{"formula": "Y2C3N6", "sg": "C2/m", "xc": "HSE06+BSE", "E_b^exc of the direct-exciton ground state [eV]": 0.812, "optical gap (lowest bright exciton) [eV]": 2.972, "real part of the complex refractive index at 589 nm with excitonic effects": 2.200}
{"formula": "CsKH2Cl4", "sg": "I422", "xc": "HSE06+BSE", "E_b^exc of the direct-exciton ground state [eV]": 1.022, "optical gap (lowest bright exciton) [eV]": 5.529, "real part of the complex refractive index at 589 nm with excitonic effects": 1.746}
{"formula": "C14H24Si2", "sg": "C2/m, no. 12", "xc": "HSE06+BSE", "E_b^exc of the direct-exciton ground state [eV]": 2.517, "real part of the complex refractive index at 589 nm with excitonic effects": 1.745}
{"formula": "Rn", "sg": "Fm-3m", "case": "started as R-3m", "xc": "HSE06+BSE", "E_b^exc of the direct-exciton ground state [eV]": 1.127, "optical gap (lowest bright exciton) [eV]": 4.940, "real part of the complex refractive index at 589 nm with excitonic effects": 1.719}